GGA-PBEsol run on MgZnGe2O6 (#146), uniaxial [0001] strain of +0.8% finished: average Poisson strain = -0.137 %
LDA run on PbSi7C8 (#156), uniaxial [0001] strain of +1.5% finished: average Poisson strain = -0.160 %
GGA-PBEsol run on Ca2In3As3 (#99), uniaxial [110] strain of +1% finished: average Poisson strain = -0.298 %
GGA-PBE run on sodium iron arsenide (#129), uniaxial [001] strain of -1% (remark: doubtful) finished: average Poisson strain = 0.204 %